Computed values

At the optB88-vdW//rev-vdW-DF2 level, the surface reaction RuH₂(PF₃)_ads → RuH(PF₃)_ads + H_ads on single-crystal Ru(0001) (remark: the same calculation in rev-vdW-DF2 missed its lab check; the barrier may be too low, as DFT didn't follow the whole path) shows a reaction barrier measured from the adsorbed reactant of 0.09 eV. At the LAK on r2SCAN geometries level, an O atom (of a hydroxyl; neighbours Ga at 1.93 Å (which has 4 O), Zn at 2.01 Å (5 O), In at 2.30 Å (6 O); H at 0.974 Å; 0.97 Å from the defect) at interstitial H (charge -1; as a hydroxyl; nearest metals Ga at 2.3 Å, Zn at 2.5 Å, In at 2.7 Å, In at 2.8 Å and Zn at 2.8 Å) in amorphous In-Ga-Zn-O (In:Ga:Zn = 2:1:1) (remark: such values missed their lab check; a learned potential made the glass; it may ionize in a larger cell; metals trap two of the electrons, and in HSE06 such forms are almost never as stable as charge +1; includes a lasting rearrangement of the glass) shows an oxygen-17 quadrupolar coupling C_Q of -6.48 MHz and a quadrupolar asymmetry parameter ηQ of 0.48. At the r2SCAN-D4//ωB97X-D3(BJ) level, the NbF₃Cl + F⁺ + 2e⁻ channel in the electron ionization of gas-phase NbF₄Cl (remark: not checked against measurements) shows a thermodynamic threshold energy at 0 K of 22.88 eV. At the r2SCAN level, Al substituting for Si at the (114)[1-10] symmetric tilt grain boundary in C11b WSi2 (one solute atom per 0.82 nm²) (remark: not checked against measurements) shows a ΔW_sep per solute atom (Rice-Wang), solute at the most stable site of either fracture surface, negative for embrittlement of 0.15 eV, a ΔW_sep (solute at its lowest-energy fracture-surface site) of 0.03 J m⁻² and a free-surface segregation energy ΔE_seg^FS in WSi₂, relative to the solute on a substitutional bulk site, for the most stable site on either fracture surface (negative = segregation favored) of 0.13 eV. At the r2SCAN level, polar orthorhombic ZrO₂ doped with 6.25% Sc (cation-site basis) with both compensating (1.56%) and uncompensated (1.56%) vacancies on the O sites (cell and ions relaxed to zero stress, single Zr₃₀Sc₂O₆₂ SQS cell, single-domain state, 1 along the long axis, 3 along P measured from the fluorite phase) (remark: not checked against measurements) shows a piezoelectric tensor component d33 of -2.2 pm/V, a piezoelectric tensor component d31 of -2.6 pm/V, a piezoelectric tensor component d32 of -2.6 pm/V, a piezoelectric tensor component d15 of -2.8 pm/V, a piezoelectric tensor component d24 of 9.7 pm/V and a d33,f (clamped film, along c) of -3.76 pm/V. At the r2SCAN-D4/SMD//B3LYP-D4 level, the Si(NH₂)₂(OH)-NHSiH₃ + H₂SO₄ reaction in water (Si–N bond breaking, silicon nitride cluster model) (microsolvated by 3 additional H2O, c(preassociated etchant) = 1 mol/L, associative path) (remark: this method missed its lab check; in ωB97M-V/SMD it lies below a neighboring minimum, so is no barrier from that side) shows a fourth transition-state free energy with respect to infinitely separated reactants (hydrogen transfer, 25 °C) of -82.3 kJ mol⁻¹. According to ωB97M-V/SMD//B3LYP-D4, the aqueous cleavage of the Ge-F bond of [GeF5-F]²⁻ by water (helped by HF) (1 M etchant, +3 explicit H2O, dissociative route) (remark: this method missed its lab check; continuum solvation is poor at so high a charge) has a Gibbs energy change ΔG for forming the prereaction complex from the separated reactants at 25 °C of 10.8 kJ mol⁻¹, a Gibbs energy of the first transition state relative to the separated reactants (Ge-F breaks and H transfer, 25 °C) of 82.6 kJ/mol, a Gibbs free energy of the intermediate (bond cleaved, nothing in its place) relative to the separated reactants at 25 °C of 75.2 kJ mol⁻¹ and a product-complex free energy at 25 °C, referenced to the free reactants of 26.2 kJ mol⁻¹. At the PBEsol level, the molybdenum impurity atom on the (111) facet of Cu (copper) (Fm3̄m) (Mo_Cu substitution in the A-step edge row, unreconstructed (557) vicinal with 12.4 Å wide terraces, 1 Mo per 7.6 Å of step) shows a Mo magnetic moment of 2.1 Bohr magnetons. At the transition-state theory on HSE06-D3(BJ)//r2SCAN+rVV10 level, the reaction O-H* + Ru(EtCp)2 → O-Ru(EtCp)* + EtCpH (Ru(EtCp)2 = bis(ethylcyclopentadienyl)ruthenium) at a full inhibitor layer of butanethiol (bound by BuSH + OH* → C4H9S* + H2O; 3.0 per nm²) on monoclinic ZrO₂(1̄11), hydroxylated (4.5 bridging OH per nm²) (1.33 nm² supercell, gas pressure 10 Pa) (remark: not checked against measurements; from a constrained structure, not a true saddle; with estimated vibrations) shows a log10 of the rate constant from the adsorbed state in s⁻¹ at 250 °C of -23.2. According to r2SCAN+rVV10, the ligand transfer Cl* + Zn(C2H5)2 → C2H5* + ZnCl(C2H5), which hands C2H5 to a top Co atom (originally bonded to 5 Cl) on CoCl₂(101̄4) (surface area of 1.49 nm² per cell) (remark: its electronic state is in doubt) has a zero-point vibrational energy correction to the overall reaction energy, separated reactants to separated products of 0.00 eV. According to r2SCAN+rVV10 with HSE06 band edges, chromium at an interstitial site in α-germanium monoselenide (Pnma) (remark: a lower state may be missing; a further charge may be stable) has a highest stable charge state of 2 e and a lowest stable charge state of 0.00 e. According to transition-state theory on HSE06-D3(BJ)//r2SCAN+rVV10, the reaction Ru(tmm)(CO)3 → Ru(tmm)(CO)2* + CO (Ru(tmm)(CO)3 = tricarbonyl(trimethylenemethane)ruthenium) at a full inhibitor layer of butanethiol (bound by BuSH + OH* → C4H9S* + H2O; 3.3 per nm²) on non-crystalline HfO₂ with 6.7 surface OH groups per square nanometer (1.19 nm² supercell, gas pressure 10 Pa) (remark: not checked against measurements; a structure isn't fully relaxed; from a constrained structure, not a true saddle; one patch of a glass that a learned potential made; the final products' energy is unknown; with estimated vibrations) has a log10 of the site-normalised net rate (s⁻¹) at 150 °C, parallel reactions not considered of -40.6, a log10 of the site-normalised net rate (s⁻¹) at 250 °C, parallel reactions not considered of -32.9 and a log10 of the site-normalised net rate (s⁻¹) at 350 °C, parallel reactions not considered of -27.7. At the r2SCAN+rVV10 level, coherently strained Ta on Al(111) (1 ML) shows a WF of 5.81 eV, a shortest interfacial bond length to substrate Al of 2.80 angstrom, a top-layer spin magnetic moment per atom (Hirshfeld, absolute value) of 0.00 Bohr magnetons and an εd − EF (top layer) of 0.96 eV. According to scalar-relativistic Hartree-Fock, the isolated neutral I–Pt diatomic system (collision treated classically, repulsive wall only, lowest state found, as a function of relative translational energy) (remark: not checked against measurements) has a transport cross section at 100 eV of 5.82 Å², a transport cross section at 300 eV of 3.88 Å², a transport cross section at 1000 eV of 2.25 Å² and a transport cross section at 3000 eV of 1.26 Å². According to LAK on r2SCAN geometries, a Zn atom (bonded to 4 O; 2.46 Å from the defect) at interstitial H (charge -1; as H on metal; nearest metals Zn at 1.6 Å, Zn at 2.0 Å, Zn at 2.5 Å, Zn at 2.7 Å and Zn at 3.1 Å) in amorphous In-Ga-Zn-O (In:Ga:Zn = 1:1:4) (remark: such values missed their lab check; a learned potential made the glass; usually not the lowest form at this charge) has a zinc-67 quadrupolar coupling C_Q of 13.6 MHz. At the rev-vdW-DF2 level, atomic O adsorbed on Ni/Si-terminated NiSi(010) (axes b < a < c) (remark: this method missed its lab check) shows a formation energy with H₂O(g) and H₂(g) as reference states of -1.23 eV. According to transition-state theory on HSE06-D3(BJ)//r2SCAN+rVV10, the reaction OH* + PhPO3H2 → C6H6O3P* + H2O (PhPO3H2 = phenylphosphonic acid) on non-crystalline SiO₂ with 4.1 surface OH groups per square nanometer (1.45 nm² supercell, gas pressure 10 Pa) (remark: r2SCAN+rVV10 missed its lab check on sticking probabilities; one patch of a glass that a learned potential made; the slab has a lower form) has a log10 of the site-normalised net rate (s⁻¹) at 150 °C, parallel reactions not considered of 2.5, a log10 of the site-normalised net rate (s⁻¹) at 250 °C, parallel reactions not considered of 4.0, a log10 of the site-normalised net rate (s⁻¹) at 350 °C, parallel reactions not considered of 4.0 and a log10 of the site-normalised net rate (s⁻¹) at 450 °C, parallel reactions not considered of 3.2. According to rev-vdW-DF2, solid Ga(C10H18NO2)2Cl (C10H18NO2 has SMILES CCOCCCN=C(C)C=C(C)[O-]) (molecular crystal, space group P21/c, Z = 4 in the primitive cell) has an average Ga–Cl bond length of 2.283 angstrom, an average Ga–O bond length of 1.914 angstrom, an average Ga–N bond length of 2.045 angstrom, a min. intermol. Cl-H dist. of 2.71 angstrom, a min. intermol. C-H dist. of 2.71 angstrom and a closest intermolecular H···H contact of 2.16 angstrom. According to ωB97M-V/SMD//B3LYP-D4, the aqueous cleavage of the Si-O bond of Si(C3H7)(OH)2-OSiH3 (a cluster model of a low-k film or a silane's monolayer) by water (3 further explicit waters, in pure water, associative path) (remark: this method missed its lab check) has a Gibbs energy change ΔG for forming the prereaction complex from the separated reactants at 25 °C of 13.6 kJ mol⁻¹, a ΔG(INT) vs. separated reactants (adduct, 25 °C) of 109.6 kJ mol⁻¹, a relative Gibbs energy of TS2 at 25 °C (Si-O cleavage and 2 H transfers, separated reactants set to zero) of 114.6 kJ mol⁻¹ and a product-complex free energy at 25 °C, referenced to the free reactants of 25.6 kJ mol⁻¹. According to r2SCAN + defect scattering theory, sulfur at the silicon position in MoSi₂ (molybdenum disilicide) (I4/mmm) (remark: not checked against measurements; only the initial slope, as a whole at.% may add far less; may not be converged with the cell's size) has a direction-averaged residual resistivity per atomic percent in the dilute limit of 58.3 μΩ cm per at.%, an a-axis residual resistivity per atomic percent in the dilute limit of 58.4 μΩ cm per at.% and an out-of-plane (c-axis) residual resistivity per at.%, dilute limit of 57.9 μΩ cm per at.%. At the rev-vdW-DF2//r2SCAN+rVV10 level, the reaction C2H5* → H* + C2H4(g) (β-hydride elimination; the group's β H atom goes to a surface Ga atom that is two bonds from its site) at two bonded surface atoms (Ga-C2H5 and bare As) on otherwise clean GaAs(111)A-2×2 (A = 1.66 nm² per surface cell) (remark: not checked against measurements) shows a forward activation energy of 1.64 eV and an energy barrier of the reverse surface reaction, from adsorbed products of 0.60 eV. At the PBEsol level, silicon substituted for copper at the (112)[11̄0] symmetrical tilt grain boundary in theta-CuAl₂ (solute concentration at the boundary of 1 atom/0.83 nm²) (remark: not checked against measurements; the fracture surfaces are metastable) shows a ΔW_sep per solute atom (Rice-Wang), solute at the most stable site of either fracture surface, negative for embrittlement of -0.69 eV. At the r2SCAN+rVV10 level, NO adsorbed on a free sheet of graphene (coverage 0.77 per nm², intact) shows a surface deformation energy of 0.00 eV, an adsorbate deformation energy of 0.00 eV, an E_int between the deformed adsorbate and surface of -0.16 eV, a nonlocal correlation contribution to the adsorption energy (dispersion) of -0.09 eV, a ΔE_ZPE on adsorption of 0.01 eV and a highest adsorbate harmonic frequency of 1910 cm^-1. At the harmonic transition-state theory on RPBE//rev-vdW-DF2 level, HCOOH* dissociation to COOH* + H* on Br/Mo(110) with 5.3 Br atoms/nm² (in-plane cell area 1.12 nm²) (remark: the layer rearranges into a higher form than its reference, and a lower one may exist; the barrier may be too high, as the path starts above the reactants' lowest state; the reactant is unbound in this method, so this means little) shows a log10 k_fwd (s⁻¹) at 200 °C of 11.8, a log10 k_fwd (s⁻¹) at 300 °C of 12.2 and a log10 k_fwd (s⁻¹) at 400 °C of 12.4.